Computed values

r2SCAN+U predicts that Li3NiMn2F12 [I41md] has an energy above the lowest-energy combination of other phases of 23 meV per atom.
r2SCAN+rVV10 predicts that triclinic MnGaSb₂O₆ [P1̄] has an energy above the lowest-energy combination of other phases of 38 meV per atom.